First-principles data

Formula; Symmetry; Method; Result; experiment
NiCuZn2; I4/mmm; r²SCAN; atomic volume 12.0 Å³/atom; -
LiBH4; P63mc; r²SCAN; "mass per unit volume 0.76 g/cm^3; energy relative to the most stable decomposition products 45 meV per atom; crystal binding energy relative to isolated atoms 3.18 eV per atom"; LiBH4 (Pnma): density 660 kg/m³ (298 K)